HSE06 hybrid DFT gives a neutral antimony monovacancy (V_Sb) in Al₈P₃As₄Sb [Pm, No. 6] (relative to the pure elements, supercell of 64 atoms) (remark: doubtful: it includes the strain energy of another functional's geometry) a formation energy of 2.84 eV.